First-principles data

Q: What does r2SCAN give for BaMg$_{6}$Ga$_{4}$ (#187)?
A: The ΔE$_{f}$ is -0.3 eV/atom.

Task: estimate the r²SCAN+rVV10 shifted to the HSE06 gap result for MnGeS3 (P21/c).
Answer: refractive index n (λ → ∞) 2.28, optical permittivity ε$_{opt}$ 5.22, 589 nm refractive index 2.40, static electronic birefringence 0.042, birefringence (λ = 589 nm) 0.032 and Abbe value 14

Q: What does r2SCAN give for La4CO2S (P2/m)?
A: The density of states at the Fermi level is 0.34 per eV per atom.

Q: What does r²SCAN+rVV10 give for (NH$_{4}$)$_{2}$SiF$_{6}$ (#186)?
A: The VB1–VB2 splitting is 0.00 eV.

Q: What does r2SCAN give for NiAuSb$_{4}$ (#14)?
A: The mean Bader effective charge Q$_{B}$ of Ni is -0.24 e, the mean Bader effective charge Q$_{B}$ of Au is -0.69 e and the mean Bader effective charge Q$_{B}$ of Sb is 0.23 e.

Task: estimate the r2SCAN result for BaCu8As4 (I4/m).
Answer: reflectance (λ = 450 nm) 45 %, reflectance (λ = 550 nm) 44 %, reflectance (λ = 633 nm) 42 % and reflectance (λ = 650 nm) 42 %

Task: estimate the r2SCAN result for La3YCo (C2/m).
Answer: real part of the dielectric function at 633 nm -1.1 and imaginary part of the relative permittivity at 633 nm 23

Task: estimate the r2SCAN result for HfNb8 (C2/m).
Answer: real part of the dielectric function at 633 nm -4.8 and imaginary part of the relative permittivity at 633 nm 15

Q: What does r2SCAN give for Nb$_{4}$Al$_{2}$CN (#164)?
A: The Im ε$_{inter}$ at ħω = 0.5 eV is 39, the Im ε$_{inter}$ at ħω = 0.75 eV is 28, the Im ε$_{inter}$ at ħω = 1 eV is 26, the Im ε$_{inter}$ at ħω = 1.25 eV is 24, the Im ε$_{inter}$ at ħω = 1.5 eV is 26 and the Im ε$_{inter}$ at ħω = 2 eV is 20.

Task: estimate the r²SCAN+rVV10 shifted to the HSE06 gap result for C$_{4}$H$_{8}$AgNO$_{4}$S$_{2}$ (#14).
Answer: index of refraction for b-polarized light (589 nm) 1.80, refractive index n along [100] at λ = 589 nm 1.85 and refractive index along c* at a wavelength of 589 nm 1.88

Task: estimate the r2SCAN result for Ir$_{2}$ZnAl$_{8}$ (#12).
Answer: first-neighbor distance r(Al–Al) 2.43 Å, d$_{NN}$(Ir–Al) 2.53 Å and d$_{NN}$(Zn–Al) 2.55 Å

Q: What does r²SCAN shifted to the HSE06 gap with spin–orbit coupling give for KNa$_{2}$At$_{3}$ (#139)?
A: The calculated E$_{onset}$ − E$_{g}$ is 0.04 eV, the direct absorption edge (α = 10 μm⁻¹) is 3.99 eV, the coefficient of direct absorption for 589 nm light is 0.00 per μm and the photovoltaic efficiency limit of a 0.5 μm film from direct optical transitions is 9.9 %.

Q: What does r2SCAN give for Ca2Rh5ZnAs2 (P4/mbm)?
A: The plasma energy ħω_p is 2.78 eV, the Fermi velocity v$_{F}$ (rms) is 4.33 ×10⁵ m/s, the ρ$_{0}$ × λ is 29.5 ×10⁻¹⁶ Ω m², the minimum plasma frequency is 1.60 eV, the largest intraband plasma frequency is 4.25 eV and the ρλ product along the best axis is 13.6 ×10⁻¹⁶ Ω m².

Q: What does r2SCAN give for KMgRhF$_{6}$ (#74)?
A: The d$_{NN}$(Mg–F) is 1.90 Å, the d$_{NN}$(Rh–F) is 1.97 Å and the d$_{NN}$(K–F) is 2.73 Å.

Q: What does r²SCAN+rVV10 shifted to the HSE06 gap give for NaLiSbCl$_{6}$ (#163)?
A: The refractive index n (λ → ∞) is 1.91, the optical permittivity ε$_{opt}$ is 3.64, the 589 nm refractive index is 2.00, the static electronic birefringence is 0.027, the birefringence (λ = 589 nm) is 0.032 and the direct absorption edge (α = 1 μm⁻¹) is 2.68 eV.

Q: What does r2SCAN give for BaMgPt (Pnma)?
A: The Im ε$_{inter}$ at ħω = 0.5 eV is 42, the Im ε$_{inter}$ at ħω = 0.75 eV is 43, the Im ε$_{inter}$ at ħω = 1 eV is 37, the Im ε$_{inter}$ at ħω = 1.25 eV is 31, the Im ε$_{inter}$ at ħω = 1.5 eV is 21 and the Im ε$_{inter}$ at ħω = 2 eV is 11.